Calculated properties

Within hybrid DFT (HSE06), Ti_{Hf} in ferroelectric orthorhombic HfO₂ (q = +2, S = 1, approximate C1 symmetry) (remark: a lower, rearranged state exists; the electron may be partly the host's own) is found to have a total net spin on hafnium atoms of -0.04 electrons, a total net spin on oxygen atoms of 2.10 electrons and a total net spin on titanium atoms of -0.06 electrons.

The Va_{O}–W_{Hf} center in ZrHfO₄ (Pc, monoclinic) (ferroelectric orthorhombic phase with alternating (001) planes of Hf and Zr, q = -1, S = 1/2, at the O site neighboring 1 Hf and 2 Zr at 2.11 Å on average, near-C1 symmetry) was studied in PBEsol on HSE06 geometries (remark: this charge is never the stable one; the ground state is unsure), where its total net spin on hafnium atoms equals 0.02 electrons, its total net spin on oxygen atoms equals 0.23 electrons, its total net spin on tungsten atoms equals 0.69 electrons and its total net spin on zirconium atoms equals 0.07 electrons.

The Oᵢ–Hf_{Si} center in β-Si₃N₄ (q = -1, S = 1/2, approximately C1 symmetry) was studied in hybrid DFT (HSE06) (remark: this charge is never the stable one), where its total net spin on hafnium atoms equals -0.01 electrons, its total net spin on nitrogen atoms equals 0.53 electrons, its total net spin on oxygen atoms equals 0.49 electrons and its total net spin on silicon atoms equals 0.00 electrons.

Within r2SCAN on HSE06 geometries, N on O's site next to N on O's site in HfSiO4 (I41/amd) (charge -1, spin 1/2, about C1 symmetry) (remark: this charge is never the stable one) is found to have a total net spin on hafnium atoms of -0.01 electrons, a total net spin on nitrogen atoms of 0.89 electrons, a total net spin on oxygen atoms of 0.10 electrons and a total net spin on silicon atoms of 0.01 electrons.